Simulation summary

When CrPoBr in P21/m is calculated with PBEsol with spin-orbit coupling in second variation, the anisotropy constant K in PBEsol is 3.46 MJ/m³, the anisotropy energy per magnetic atom in PBEsol is 1.786 meV and the orbital moment of the most magnetic atom in PBEsol is 0.066 μB. When GaAlBN₃ in R3m, #160 is calculated with r2SCAN, the volume is 9 Å³/atom.